PBEsol+U run on monoclinic Co2SbAsO2 in P21 finished: mean electron mass = 1.02 m_e